Computed values

compound; symmetry; system; method; result
AgAl₃As₂Te₂; P-4m2; -; r2SCAN; E_form -0.50 eV/atom
SrFeTi(PO₄)₃; R3c; -; r2SCAN+U; magnetization M 0.00 μ_B/atom
BaIn₂P₂; P2₁/m; -; QSGW; calculated band gap Eg 1.23 eV
CaAl₂O₄; P2₁/m; (010)-oriented surface; r2SCAN; valence band maximum below the vacuum level 5.61 eV